Bi3Ba7S2 in I4/mmm by SevenNet-l3i5 (machine-learned potential) => volume 44.5 A^3/atom
Al4CuCo2Ru in I4/mmm by PBEsol => computed band-gap energy 0.00 eV